Calculated properties

compound  space group  method  result
F6 Ni1 Tl2 Zn1  #123  r²SCAN+U  abs(m_spin) on Ni (SOC) 1.76 μB
Fe2 Sb1 Zr5  #140  r²SCAN  abs(m_spin) on Fe (SOC) 2.34 μB